{"compound": "CO2 on the (211) surface of rhodium precovered with 9.4 CO species per nm²", "system": "simulation cell of 1.07 nm² in the surface plane", "method": "r2SCAN+rVV10//rev-vdW-DF2", "remark": "the same calculation in rev-vdW-DF2 missed its lab check on clean surfaces; the slab's lower magnetic state isn't used", "energy of adsorption (negative = exothermic) [eV]": -0.27}
{"compound": "Ru(CO)5 adsorbed on Ru(0001) precovered with 10.1 O per nm²", "system": "1.59 nm² cell", "method": "RPBE//rev-vdW-DF2", "remark": "the same calculation in rev-vdW-DF2 missed its lab check on clean surfaces; an adsorbed state may be short-lived", "energy of adsorption (negative = exothermic) [eV]": 0.03}
{"compound": "atomic F adsorbed on Al/Rh-terminated RhAl(110) precovered with 3.0 Cl per nm²", "system": "1.01 nm² cell", "method": "optB88-vdW//rev-vdW-DF2", "remark": "the same calculation in rev-vdW-DF2 missed its lab check on clean surfaces", "energy of adsorption (negative = exothermic) [eV]": -4.89, "E_ads − E_ads(clean surface), positive if weaker [eV]": -0.13}
{"compound": "adsorbed SiF4 on Si-terminated TaSi2(10-12) carrying 3.9 pre-adsorbed Cl per nm²", "system": "simulation cell of 1.53 nm² in the surface plane", "method": "r2SCAN+rVV10//rev-vdW-DF2", "remark": "the same calculation in rev-vdW-DF2 missed its lab check on clean surfaces", "energy of adsorption (negative = exothermic) [eV]": -0.32, "E_ads − E_ads(clean surface), positive if weaker [eV]": -0.05}
{"compound": "HCHO on the (110) surface of molybdenum precovered with 4.5 N(CH3)2 species per nm²", "system": "simulation cell of 1.12 nm² in the surface plane", "method": "optB88-vdW//rev-vdW-DF2", "remark": "the same calculation in rev-vdW-DF2 missed its lab check on clean surfaces; the layer rearranges into a higher form than its reference, and a lower one may exist", "energy of adsorption (negative = exothermic) [eV]": -1.94, "E_ads − E_ads(clean surface), positive if weaker [eV]": 0.39}
{"compound": "Si3H8 adsorbed on Ru/Si-terminated CsCl-type RuSi(110) precovered with 6.2 CO per nm²", "system": "simulation cell of 0.97 nm² in the surface plane", "method": "RPBE//rev-vdW-DF2", "remark": "the same calculation in rev-vdW-DF2 missed its lab check on clean surfaces; it may split as it lands", "energy of adsorption (negative = exothermic) [eV]": 0.21}
{"compound": "SiMe3(NHSiMe3) adsorbed on hydroxylated bixbyite In2O3(111), with 3.4 bridging OH per nm²", "system": "not dissociated, surface concentration 0.56E14 cm-2", "method": "RPBE-D3//r2SCAN+rVV10", "remark": "not checked against measurements", "adsorption energy, defined as E(adsorbate/surface) − E(surface) − E(free adsorbate) [eV]": -0.97}
{"compound": "SiMe3(NHSiMe3) adsorbed on a free monolayer of WSe2", "system": "not dissociated, surface concentration 0.66E14 cm-2", "method": "HSE06-D3//r2SCAN+rVV10", "remark": "not checked against measurements", "adsorption energy, defined as E(adsorbate/surface) − E(surface) − E(free adsorbate) [eV]": -0.92}
{"compound": "Ti(OiPr)4 adsorbed on bare Pd(111)", "system": "coverage 0.61 per nm², intact", "method": "r2SCAN+rVV10", "remark": "this method missed its lab check", "adsorption energy, defined as E(adsorbate/surface) − E(surface) − E(free adsorbate) [eV]": -2.52}
{"compound": "N2 adsorbate on the (110) face of chlorinated rutile TiO2, 2.6 terminal Cl/nm² and 2.6 bridging Cl/nm²", "system": "not dissociated, surface concentration 0.87E14 cm-2", "method": "ωB97M-V//r2SCAN+rVV10", "remark": "not checked against measurements; depends on the slab's thickness", "adsorption energy, defined as E(adsorbate/surface) − E(surface) − E(free adsorbate) [eV]": -0.43}
{"compound": "C2H6 adsorbed on amorphous HfO2 with 6.7 F per nm²", "system": "coverage 0.84 per nm², intact", "method": "r2SCAN+rVV10", "remark": "not checked against measurements; one small patch, and a learned potential made the glass; the surface is metastable, as it has a lower form", "adsorption energy, defined as E(adsorbate/surface) − E(surface) − E(free adsorbate) [eV]": -0.48}
{"compound": "bare Ge(111)-(2×2) with adatoms and rest atoms, with adsorbed NH2", "system": "not dissociated, surface concentration 0.60E14 cm-2", "method": "rev-vdW-DF2//r2SCAN+rVV10", "remark": "the same calculation in r2SCAN+rVV10 missed its lab check; the gap nearly closes, so it's sensitive to the cell and method; at best metastable, as a reacted form is lower in r2SCAN+rVV10", "adsorption energy, defined as E(adsorbate/surface) − E(surface) − E(free adsorbate) [eV]": -2.57}
{"compound": "H2O on the Al/Cu-terminated (101) facet of the θ phase of CuAl2", "method": "optB88-vdW//rev-vdW-DF2", "remark": "the same calculation in rev-vdW-DF2 missed its lab check", "energy of adsorption (negative = exothermic) [eV]": -0.54}
{"compound": "ZrCp(NMe2)3 adsorbed on hydroxylated monoclinic ZrO2(-111), with 4.5 bridging OH per nm²", "system": "coverage 0.75 per nm², intact", "method": "HSE06-D3//r2SCAN+rVV10", "remark": "not checked against measurements; partly dissociated, with a bond stretched by over 18%; a bond of the surface opens", "adsorption energy, defined as E(adsorbate/surface) − E(surface) − E(free adsorbate) [eV]": -2.20}
{"compound": "HCN_ads on iridium (100)", "method": "optB88-vdW//rev-vdW-DF2", "remark": "the same calculation in rev-vdW-DF2 missed its lab check", "energy of adsorption (negative = exothermic) [eV]": -2.14, "energy of formation from CH4(g), NH3(g) and H2(g) [eV]": 0.96}
{"compound": "TaCl5 adsorbed on bare TiN(111), ending in Ti", "system": "coverage 1.08 per nm², intact", "method": "r2SCAN+rVV10", "remark": "this method missed its lab check; the program warned about an electronic state; may include a change of the slab's magnetic state; the slab's magnetism is unchecked; the slab's magnetism is probably much exaggerated; at best metastable, as a reacted form is lower in r2SCAN+rVV10", "adsorption energy, defined as E(adsorbate/surface) − E(surface) − E(free adsorbate) [eV]": -6.03}